{"compound": "tetragonal VTa₂", "space_group": "#139", "method": "DFT-PBEsol", "lattice constant a [Å]": 3.167, "lattice constant c [Å]": 9.628, "density [g/cm³]": 14.20, "mean distance to the nearest neighbour [Å]": 2.712, "shortest distance between two atoms [Å]": 2.712}
{"compound": "orthorhombic ordered In₀.₅Ga₀.₅P₀.₅Sb₀.₅", "space_group": "#25", "system": "Sn_Sb, 1 out of 8", "method": "DFT-PBE", "lattice constant a [Å]": 4.176, "lattice constant b [Å]": 4.327, "lattice constant c [Å]": 6.213, "mean distance from the doped site to its 4 nearest neighbours [Å]": 2.713, "change in volume per atom [%]": -0.129}
{"compound": "iseite (Mo₃Mn₂O₈)", "system": "Cu_Mn (3-fold site), 1 out of 4", "method": "DFT-PBEsol", "remark": "not the ground state; doubtful: this method may have relaxed the cell to another structure than the given one", "lattice constant a [Å]": 5.743, "lattice constant c [Å]": 10.55, "mean distance from the doped site to its 3 nearest neighbours [Å]": 2.012}
{"compound": "ZrSe2", "space_group": "P-3m1", "method": "PBE+D3(BJ)", "lattice constant a [Å]": 3.740, "lattice constant c [Å]": 6.029, "density [g/cm³]": 5.666, "mean distance to the nearest neighbour [Å]": 2.686, "mean distance from Zr to its 6 nearest neighbours [Å]": 2.686, "observed": "a = 3.771, c = 6.148 Å (CdI2 type), density = 5.48 g/cm³ (hexagonal)"}
{"compound": "triclinic ordered Cd₀.₇₅Zn₀.₂₅S₀.₅Se₀.₅", "space_group": "#1", "method": "DFT-PBE", "lattice constant a [Å]": 4.176, "lattice constant b [Å]": 7.287, "lattice constant c [Å]": 7.300}
{"compound": "monoclinic Al₃Cu₂Ni", "space_group": "#10", "method": "DFT-PBE", "lattice constant a [Å]": 5.113, "lattice constant b [Å]": 4.152, "lattice constant c [Å]": 7.263}
{"compound": "Sr2CoH6", "space_group": "Fm-3m", "method": "DFT-PBE", "lattice constant a [Å]": 7.432}
{"compound": "orthorhombic Nb₃CN₂", "space_group": "#71", "method": "DFT-PBEsol", "lattice constant a [Å]": 3.106, "lattice constant b [Å]": 4.389, "lattice constant c [Å]": 9.416, "density [g/cm³]": 8.248, "mean distance to the nearest neighbour [Å]": 2.174, "shortest distance between two atoms [Å]": 2.151}